| compound | symmetry | system | functional | O QTAIM charge (single atom, 3.2 Å from the defect centre, lower-valued of 2 site types there) [e] | Bader charge of one O atom 3.2 Å from the defect center (higher value of the 2 types at that distance) [e] | Bader charge of one Hf atom 3.3 Å from the defect center [e] | Bader charge of one Hf atom 3.5 Å from the defect center [e] | Bader charge of one O atom 3.5 Å from the defect center [e] | Bader charge of one O atom 3.6 Å from the defect center [e] |
|---|---|---|---|---|---|---|---|---|---|
| monoclinic HfO2 | P21/c | S on O's site next to S on O's site, charge +2, on the O site with 3 Hf at 2.04 to 2.14 Å | DFT (r2SCAN) | -1.35 | -1.28 | 2.60 | 2.61 | -1.31 | -1.29 |